First-principles data

compound & space group & functional & result \\
\hline
magnesium manganese selenide (Mg6MnSe8) & Fm-3m & r2SCAN & nearest-neighbour Mn–Se distance 2.55 Å; nearest-neighbour Mg–Se distance 2.71 Å \\
Zr3GeCN & P-3m1 & r2SCAN & mean atoms-in-molecules (AIM) charge on Zr 1.75 e; mean atoms-in-molecules (AIM) charge on Ge -1.18 e; mean atoms-in-molecules (AIM) charge on C -2.09 e; mean atoms-in-molecules (AIM) charge on N -1.96 e \\
AgMg(CO3)2 & P-1 & r2SCAN shifted to the HSE06 gap & RI (long-wavelength limit) 1.99; ε∞ 3.96; index of refraction n for 589 nm light 2.44; zero-frequency electronic birefringence Δn(0) 0.583; refractive-index anisotropy at 589 nm 1.140; optical absorption edge at 1 μm⁻¹ (direct transitions only) 2.11 eV \\
intermetallic MoPd & Pmma & r2SCAN & free-carrier plasma energy without interband screening 5.45 eV; minimum unscreened plasma energy over polarizations 3.80 eV; lowest bulk plasmon energy 10.48 eV; solar absorptance at zero transmittance 35 %; VLT (10 nm film) 13 %; bandwidth of hyperbolic dispersion 0.00 eV \\
zirconium tin antimonide (Zr4SnSb7) & Pm & r2SCAN & bulk modulus K 91 GPa \\
cesium lithium chromium hydride (Cs2LiCrH6) & P-3m1 & r2SCAN shifted to the HSE06 gap & RI at 589 nm (polarization ⊥ c) 1.74; index of refraction for c-polarized light (589 nm) 1.76 \\
potassium lithium magnesium chloride (K3LiMg2Cl8) & P-3m1 & r2SCAN+rVV10 shifted to the HSE06 gap & RI at 589 nm (polarization ⊥ c) 1.60; index of refraction for c-polarized light (589 nm) 1.62 \\
thallium beryllium bromide (Tl2BeBr4) & P2_1/m & r2SCAN+rVV10 & nearest-neighbour Be–Br distance 2.18 Å; nearest-neighbour Tl–Br distance 3.25 Å \\
C18H16S2 & P-1 & r2SCAN+rVV10 & conduction-band density-of-states effective mass 5.6 m₀; effective DOS Nc (T = 300 K) 3.3e+20 cm^-3; energy separation between the two lowest conduction bands 0.12 eV; hole mass 11 m₀; valence-band density-of-states effective mass 8.1 m₀; valence band effective density of states Nv at room temperature 5.8e+20 cm^-3 \\
scandium cobalt silicide (Sc3Co2Si7) & Cmmm & r2SCAN & Fermi-level density of states 0.49 per eV per atom \\
Hg3SnO2F6 & P-3m1 & r2SCAN+rVV10 & nearest-neighbour Sn–F distance 1.97 Å; nearest-neighbour Hg–O distance 2.06 Å \\
terbium rhenium boride (Tb3ReB7) & Cmcm & r2SCAN & interband part of Im ε(ω) at a photon energy of 0.5 eV 25; interband part of Im ε(ω) at a photon energy of 0.75 eV 18; interband part of Im ε(ω) at a photon energy of 1 eV 21; interband part of Im ε(ω) at a photon energy of 1.25 eV 18; interband part of Im ε(ω) at a photon energy of 1.5 eV 14; interband part of Im ε(ω) at a photon energy of 2 eV 13 \\